Calculated properties

| Crystal | Symmetry | System | Method | Remark | Result |
|---|---|---|---|---|---|
| H-terminated Si₀.₅Ge₀.₅(100)-(2×1) (one H per dimer atom) | - | Al atom (in AlCl2; bonded to 2 Cl, and to Si of the surface) of the adsorbed product of the step Si-H* + AlCl3 → Si-AlCl2* + HCl, surface coverage 0.82 nm⁻² | r²SCAN on r²SCAN+rVV10 geometries | one random arrangement of the alloy; the product may have lower forms | Bader charge on Al in the ground state 2.12 e; QTAIM charge of Al in the presence of the core hole, including the hole's charge 1.34 e; increase in the adsorbate's Bader electron population with the core hole (an overestimate of the charge transfer) 1.35 |
| monoclinic HfO₂ | P2₁/c | Cd substituting for Hf, charge -1, spin 1/2, about C1 symmetry, nucleus: Hf with 7 O at 1.98 to 2.31 Å, 4.69 Å from the atom with the most spin | r²SCAN on HSE06 geometries | this charge is never the stable one; the isotropic part lacks core polarization | ¹⁷⁷Hf isotropic hyperfine parameter a_iso 9.95 MHz; axial part (A∥ − A_iso)/2 of the ¹⁷⁷Hf hyperfine tensor 1.40 MHz |
| one P atom on free-standing pristine monolayer 1H-MoS2 | - | where it lands | r²SCAN+rVV10 | within the noise | harmonic frequency of the adsorbate's 3rd highest mode (substrate held fixed) 81 cm-1 |
| α-Al₂O₃ | - | Ga–O complex (Ga_Al–Oᵢ), charge -1, spin 1/2, about C1 symmetry, nucleus: O with 3 Al at 1.81 to 1.96 Å and 1 Ga at 1.91 Å, 3.86 Å from the atom with the most spin | hybrid DFT (HSE06) | this charge is never the stable one | integrated p spin density inside the atomic PAW sphere 0.037 electrons |
| elementary step MoOF₄* + H* ⟶ MoOF₃* + HF* on H-precovered Mo(110) at 10.7 H per nm² | - | supercell area of 1.12 nm² | rev-vdW-DF2 | this method missed its lab check on clean surfaces' barriers; the barrier may be too high, as the path starts above the reactants' lowest state; the clean surface's value is doubtful; the barrier may be too low, as DFT didn't follow the whole path | TS energy shift, covered minus clean surface, gas-referenced 0.92 eV |
| amorphous InGaZnO_x (In/Ga/Zn molar ratio 4/2/3) | - | O atom (bonded to 3 In and 1 Zn; 3.27 Å from the defect) at an O vacancy with one H 3.4 Å away (charge -1; as H on metal; the missing O was bonded to 1 In, 1 Ga and 2 Zn; the metals nearest to the vacant site are In at 1.4 Å, In at 2.1 Å, In at 2.1 Å, Zn at 3.0 Å and Ga at 3.4 Å) | DFT (r2SCAN) | such values missed their lab check; a learned potential made the glass; metals trap two of the electrons, and in HSE06 such forms are almost never as stable as charge +1 | oxygen-17 quadrupolar coupling C_Q -2.52 MHz; quadrupolar asymmetry 0.29 |
| Pt(MeCp)Me3 adsorbed on bare Ru (0001) | - | molecular adsorption, coverage 0.99 nm⁻² | r²SCAN+rVV10 | partly dissociated, with a bond stretched by over 18%; at best metastable, as a reacted form is lower in r2SCAN+rVV10 | maximum change in Pt–C bond length upon adsorption 1.932 angstrom; largest change in carbon-carbon bond length on adsorption 0.086 angstrom; maximum change in C–H bond length upon adsorption 0.070 angstrom |
| interstitial H near the interface of SiO2 on relaxed Si0.5Ge0.5(001) | - | 0.3 Å into the Si₀.₅Ge₀.₅ from interface 1, 2 Si neighbours at charge +1, 1 Si at charge -1 | TASK | one site in one model; a metastable level in HSE06; the same calculation in HSE06 missed its lab check | defect transition level (+1/0) above E_V of Si₀.₅Ge₀.₅ 0.59 eV; defect transition level (0/-1) above E_V of Si₀.₅Ge₀.₅ 0.15 eV |
| amorphous ternary oxide containing indium and zinc in a mole ratio of 5 to 1 | - | O atom (bonded to 3 In at 2.05 to 2.18 Å), quenched sample no. 6, free of defects | r²SCAN with semicore states | such values missed their lab check; a learned potential made the glass | oxygen-17 quadrupolar coupling C_Q 1.88 MHz |
| bulk InN (P63mc) in which silicon occupies 6.25% of the indium positions (impurity density 2.0×10²¹ cm⁻³) | - | periodic neutral impurities, r2SCAN lattice of the undoped host, spin-orbit coupling neglected | HSE06 on r²SCAN geometries | not checked against measurements | E_F − E_C 2.057 eV |
| glassy MgAl₂O₄ | - | one triplet O2 molecule, lowest-energy interstitial site of one cell, centre 2.22 Å from the nearest pristine host atom, shortest nonbonded contact O···O 2.44 Å, static configuration | r²SCAN+rVV10 | a learned potential made the glass; the search can miss sites where the gas takes an electron or reacts | guest harm. vib. freq. (highest, glass fixed) 1520 cm-1; rigid-host harmonic frequency ω of guest mode 2 (in descending order of frequency) 290 cm-1; 3rd highest harmonic eigenfrequency of the guest with the glass immobilised 250 cm-1; 4th highest harmonic frequency of the guest (host atoms fixed) 220 cm-1; 5th highest harmonic frequency of the guest (host atoms fixed) 150 cm-1; 6th highest harmonic frequency of the guest (host atoms fixed) 150 cm-1 |
| ZrO₂/SiO₂/Si(001) | - | O atom (bonded to 2 Si at 1.61 to 1.64 Å with an angle of 140°; 3.5 Å from the defect's centre; 0.8 Å into the amorphous SiO2 from the Si/SiO2 interface at the channel's lower face) at a Si dangling bond (backed by three Si) (charge 0; spin moment 1 μB; 0.7 Å into the Si from the Si/SiO2 interface at the channel's lower face) in a stack | HSE06 ΔSCF | atoms' shifts narrowly missed their lab check; one small model of the interface; the mean of any spin-split line | O 1s core-level shift relative to the same atom in the defect-free structure -0.04 eV |
| O vacancy with 2 N in place of 2 O beside it near the interface of amorphous SiO₂ on amorphous InGaZnO₄ | - | 0.7 angstroms inside the InGaZnO₄ (amorphous) from interface 2 | HISS | one site in one model; its depth differs with its charge; the same calculation in HSE06 missed its lab check | (+3/+2) charge transition level above the a-InGaZnO₄ VBM 0.46 eV; (+2/+1) charge transition level above the a-InGaZnO₄ VBM 1.49 eV; (+1/0) charge transition level above the a-InGaZnO₄ VBM 3.39 eV |
| bare Ir(111) | - | ordered monolayer of the thiol C6H6S (R-SH → RS* + ½ H2, R = phenyl), 5.24 molecules per nm², 2 per cell | rev-vdW-DF2 | this kind of calculation missed its lab check; such changes were mostly too negative | ΔWF upon coating -2.63 eV |
| bare Pd(111) | - | O atom (in C5MoO5; bonded to C and Mo) of reacted Mo(CO)6 (split into C5MoO5 (on Pd) and CO (on Pd)), coverage 0.95 per nm² | r²SCAN ΔSCF on r²SCAN+rVV10 geometries | not checked against measurements; other products may be lower | O 1s XPS chemical shift (work function of the adsorbate-free surface added) from O bound to C in gas-phase molybdenum hexacarbonyl -3.40 eV; initial-state part of the O 1s shift (relative to O bonded to C in gaseous hexacarbonylmolybdenum, after adding the adsorbate-free surface's work function) -0.61 eV; final-state (screening) part of the O 1s shift (relative to O bonded to C in gaseous hexacarbonylmolybdenum, after adding the adsorbate-free surface's work function) -2.79 eV |
| reaction Pt(CH3)3(Cp)* → Pt(CH3)2(Cp)* + CH3* on Si-terminated PtSi(011) (axes b < a < c) precovered with 3.8 N(CH3)2 per nm² | - | supercell area of 1.58 nm² | rev-vdW-DF2 | - | stretched Pt-C bond length in the TS geometry (bond breaking) 2.48 angstrom; absolute value of the transition-state imaginary frequency, frozen slab 504 cm-1; net Bader charge on the adsorbate in the activated complex -0.10 e; ΔZPE‡ (forward) -0.04 eV |
| dipolar dissociation (DD) channel e⁻ + FeF(CO)₃ → F⁻ + [Fe(CO)₃]⁺ + e⁻ (gas phase) | - | - | CCSD(T)//ωB97X-D3(BJ) | not checked against measurements; some of this molecule's thresholds have a large triples correction; a ground state's spin is unsure | thermochemical threshold at 0 K 8.28 eV |
| Si self-diffusion along the Σ5 (001) twist grain boundary in diamond-cubic Si | - | charge 0 | hybrid DFT (HSE06) | not checked against measurements | sum of migration energy along [310] and any defect formation energy 3.55 eV; sum of migration energy along [-130] and any defect formation energy 3.66 eV |
| OH-terminated α-cristobalite SiO₂(101) with 4.9 single Si-OH groups per nm² | - | band of the O-H stretch of weakly hydrogen-bonded OH bonded to Si (the lower in wavenumber of 2 such; one mode per cell) at the reacting site before the step O-HfI3* + H → O-HfI2* + HI (earlier: HfI4 binds at O-H and loses I as HI), 1.6 nm² surface cell | rev-vdW-DF2 | - | bond length averaged over the stretching bonds 0.982 angstrom |
| O vacancy with 2 N in place of 2 O beside it near the interface of amorphous HfO2 on monolayer WSe2 | - | 2.0 angstroms inside the HfO₂ (amorphous) from interface 1 | HISS | one site in one model; the defect moves or rebonds away from this site; a nearby site is lower; a lower state of another sort isn't counted; includes a wider rearrangement of the stack; the same calculation in HSE06 missed its lab check | CTL (+1/0) referenced to the VBM of single-layer WSe₂ 1.08 eV |
| 3C-SiC | - | Fe substituting for C, q = +3, 3 unpaired spins, Fe relaxed into an interstitial-vacancy-like geometry | DFT (r2SCAN) | - | length of each of the 3 shortest Fe–C contacts, counting neighbors of Fe and of its unrelaxed position 2.03 angstrom; spring constant for stretching between iron and each of the 3 closest carbon atoms adjacent to it or to its initial position 7.2 eV/Å²; length of each of the 3 shortest Fe–Si contacts, counting neighbors of Fe and of its unrelaxed position 2.22 angstrom; spring constant for stretching between iron and each of the 3 closest silicon atoms adjacent to it or to its initial position 10.5 eV/Å²; iron–silicon separation for the 4th closest Si in the combined coordination environment of Fe and its unrelaxed site 3.59 angstrom; Fe–Si stretching force constant for the 4th nearest Si among the neighbors of Fe and of its initial site -0.7 eV/Å² |
| CoSi₂ | Fm-3m | (111) cleavage with Sc replacing Co atoms at the fracture plane, fluorite (C1) structure, 2.05 Sc atoms/nm², i.e. 1 per 4 primitive cells of the cleavage plane, no net charge in the cell, fracture between atomic planes separated by 1.53 Å, both surfaces terminated by Si | RPBE on rescaled r²SCAN geometries | not checked against measurements | segregation energy per Sc atom from the bulk to the relaxed fracture surface (negative for an embrittler) -1.74 eV; relative change in relaxed cleavage energy compared with the pristine crystal -21.2 %; Griffith work of fracture after relaxation (both fracture surfaces together) 2.07 J/m^2 |
| interstitial O near the interface of amorphous Al2O3 on amorphous SiO2 | - | 2.7 Å into the amorphous Al2O3 from interface 1, bonded to 1 Al + 1 Si at charge 0, bonded to 3 Al at charge -2 | TASK | one site in one model; one charge is only metastable; includes a wider rearrangement of the stack; not converged with the cell's size; its depth differs with its charge; the same calculation in HSE06 missed its lab check | (-1/-2) charge transition level above the a-Al₂O₃ VBM -0.35 eV |
| tetragonal (P42/nmc) Hf0.75Zr0.25O2 with Ga on 6.25% of the cation sites and compensating vacancies on 1.56% of the O sites | - | stress-free, one quasi-random Hf23Zr7Ga2O63 cell | DFT (r2SCAN) | the same calculation in r2SCAN+rVV10 missed its lab check; the tetragonal cell is distorted, and is tetragonal only on average | relative energy with respect to the ferroelectric Pca2_1 phase 13.7 meV per formula unit |